Hg5S3Te2 (R3m) was studied in Stillinger-Weber (force field) (remark: without LO-TO splitting), where its ω_max(Γ) equals 336 1/cm.

Within r2SCAN, AuNiSb2 (P-3m1) is found to have a ΔEf of -0.13 eV per atom.

3R beta-CuCNS was studied in PBEsol, where its Hill shear modulus equals 17.41 GPa, its Young's modulus E in the Hill approximation equals 47.36 GPa, its c11 equals 61.34 GPa, its c12 equals 35.16 GPa and its c13 equals 39.23 GPa.

CuScAl4O8 (R3m) was studied in HSEsol, where its c33 equals 410.2 GPa, its c44 equals 80.00 GPa, its Poisson's ratio from the Hill-averaged bulk and shear moduli equals 0.296, its vL (polycrystal) equals 8.786 km/s, its transverse acoustic velocity vT in polycrystalline form equals 4.732 km/s and its θD^el equals 740.8 K.

When Cu2Al (γ) is measured, the formation enthalpy is -68.9 kJ/mol. Within HSE06, Cu2Al (Cmmm) (remark: doubtful: it relaxed to a cell whose proportions differ from the given one's by over 8%) is found to have a ΔEf of -0.21 eV per atom.

Within r2SCAN, Pd2ZrCa (P4/mmm) is found to have an e-ph resistivity at 300 K (I ∥ ab) of 15.07 μΩ·cm, a c-axis ρe-ph at 300 K of 26.11 μΩ·cm, an electron-phonon coupling constant λ of 0.309 and an electron MFP at 300 K of 7.810 nm.

Sr2PtCu (R3m) (on the lattice of Sr2NiCu) was studied in r2SCAN, where its density of electronic states g(E) within roughly 0.2 eV on either side of the Fermi level equals 0.704 states/eV per atom and its mean magnitude of the group velocity on the Fermi surface equals 4.510 10⁵ m/s.

CaSrO2 (P4/nmm) (4 + 4 superlattice) was studied in revTPSS, where its ΔEf equals -2.86 eV per atom.